r²SCAN+U run on K3Ni2O4 (Cmcm) finished: enthalpy of formation = -1.33 eV atom⁻¹